Bi2SeSI2 (Pmc21, no. 26); r2SCAN meta-GGA; mean distance from Se to its 3 nearest neighbours: 2.815 Å